DFT results

1T-silicon ditelluride by optPBE-vdW => electronic DOS in a window of about ±0.4 eV centered on the Fermi energy 0.507 states/eV per atom
Zn4Pt5Sc (space group P4/mmm), (101) surface, d_slab = 11.4 Å by PBEsol => electronic DOS in a window of about ±0.2 eV centered on the Fermi energy 0.318 states/eV per atom
CoIrTiGe (space group I-4m2) by SevenNet-l3i5 (machine-learned potential) => E_form -0.6 eV atom⁻¹
In2Al2Mo2Sc (space group Imm2) by MACE-MPA-0 (machine-learned potential) => polycrystalline shear modulus in the Voigt-Reuss-Hill approximation 53.65 GPa, VRH Young's modulus 141.6 GPa, maximum zone-centre vibrational frequency of the computational cell 256.3 cm-1, E_mix (ref. ScMo2Al4 and ScMo2In4, both I4/mmm) 33.89 meV per atom, Poisson's ratio ν_H in the Hill approximation 0.319, isotropic aggregate V_P 5.508 km/s